DFT results

Mo3VO8 [#25] was studied in r²SCAN (remark: doubtful: it includes the strain energy of another functional's geometry), where its energy of formation equals -2.0 eV/atom.

Within PBEsol, CsNaLiNiO2 [#119] is found to have an energy of formation of -1.1 eV/atom.